At the harmonic transition-state theory on rev-vdW-DF2 level, CH₂NH₂* → CHNH₂* + H* on Ru(101̄1) (remark: this method missed its lab check on barriers) shows a log10 of the forward rate constant in s⁻¹ (200 °C) of 10.5, a log10 of the forward rate constant in s⁻¹ (300 °C) of 10.9, a log10 of the forward rate constant in s⁻¹ (400 °C) of 11.3 and a log10 of the backward rate constant in s⁻¹ (300 °C, per site at unit coverages) of 7.1. According to DD-r²SCAN, the Sn-vacancy pair (Sn_Ga–V_Ga) in monoclinic Ga₂O₃ (global-minimum configuration found for each charge state) (remark: not checked against measurements) has a relaxation volume (charge 0) of 2.5 Å³. At the RPBE//r²SCAN+rVV10 level, the reaction 1/2 Cl2(g) → Cl(surface) on Ag(111) surface carrying 1.2 adsorbed chlorine atoms per nm², with no termination before adsorption (0.86 nm^2 surface supercell) (remark: r2SCAN+rVV10 missed its lab check) shows a mean reaction energy (from zero up to this coverage) of -1.18 eV. At the HSE06-D3(BJ) on r²SCAN+rVV10 geometries level, R-stacked 2L-MoSe₂ halfway along the sliding coordinate connecting the AbA BcB and AbA CaC states (under +2% biaxial strain, stacking listed bottom to top, anions in uppercase) (remark: not checked against measurements; sensitive to the layer spacing, which this method didn't relax) shows an energy relative to AbA BcB stacking of 31.49 meV per unit cell. At the ωB97M-V//ωB97X-D3(BJ) level, OAc⁻ loss from Rh(OAc)₂⁻ to form Rh(OAc) in the gas phase (remark: not checked against measurements) shows a dissociation energy at 0 K of 2.51 eV. According to DFT-r2SCAN, S substituting for Al at the Σ5 (210)[001] symmetric tilt grain boundary in L1_2-Al₃Sc (Al substitutional site, 2.9 Å off the boundary plane, 1 solute/1.12 nm²) (remark: not checked against measurements) has a segregation energy from a substitutional site in bulk Al3Sc (negative if bound) of -0.32 eV. At the r²SCAN on HSE06 geometries level, Cr on Si's site in beta-Si3N4 in P63/m (charge -2, spin 2, about Cs symmetry, nucleus: N with 2 Si at 1.66 Å and 1 Cr at 1.96 Å, 1.96 Å from the atom with the most spin) (remark: in a test radical the isotropic part was over 25% off the all-electron value) shows an isotropic ¹⁴N hyperfine coupling a of -2.23 MHz and an axial ¹⁴N hyperfine coupling b (A∥ = a + 2b) of 0.44 MHz. According to transition-state theory on rev-vdW-DF2//r²SCAN+rVV10, the reaction MoCl4* + H2 → MoHCl3* + HCl on amorphous SiO2 with 4.1 OH per nm², carrying the product of O-H* + MoCl5 → O-MoCl4* + HCl (1.45 nm² cell, gas at 10 Pa) (remark: not checked against measurements; from a constrained structure, not a true saddle; one patch of a glass that a learned potential made; the precursor's own reaction is doubtful; the slab has a lower form; with estimated vibrations) has a log10 of the net rate per site in s⁻¹, ignoring competing reactions (150 °C) of -7.6, a log10 of the net rate per site in s⁻¹, ignoring competing reactions (250 °C) of -5.3, a log10 of the net rate per site in s⁻¹, ignoring competing reactions (350 °C) of -3.8 and a log10 of the net rate per site in s⁻¹, ignoring competing reactions (450 °C) of -2.7.